Computed values

[rev-vdW-DF2//r2SCAN+rVV10] siloxane-terminated α-quartz SiO2(0001), bare, etch step (*O)3SiF + HF(g) + HF(g) → (*O)2SiF2 + *OH + HF(g) (HF breaking the Si-O back bond, with a second HF as the proton's relay; once the site has reacted with 1 HF), in-plane cell area of 1.44 nm² (remark: not checked against measurements; a better way to the gas may need less): energy required to desorb the volatile reaction product = 0.30 eV
[r2SCAN on HSE06 geometries] cubic diamond (carbon), Hf at a substitutional site, spin-1/2 center with net charge -1 and nearly D2d geometry: integrated spin density summed over all C sites = 0.69 electrons, integrated spin density summed over all Hf sites = 0.31 electrons
[rev-vdW-DF2] Ti/Al3Ti(110) (adatom, Al-terminated surface, preadsorbed C at 10.7 nm⁻²), A = 1.4 nm² (remark: the surface itself rearranges; the layer has a lower arrangement that the search missed; may include a further rebuilding of the surface): minimum adsorbate–surface Ti–Al distance = 2.60 Å, minimum Ti-Ti bond length between adsorbate and surface = 2.85 Å
[PBEsol] Si(100)-(2×1), with one H on each dimer atom, band of the symmetric B-Cl stretch of Cl bonded to B (mixed with the Si-B stretch of B bonded to two Cl and Si; motion of the slab's own bonds; the lower in wavenumber of 2 such; one mode per cell) at the reacting site after the step Si-H* + BCl3 → Si-BCl2* + HCl, 1.2 nm² cell (remark: the product may have lower forms; less sure, as it couples to atoms that were held): wave number (harmonic) = 436 cm-1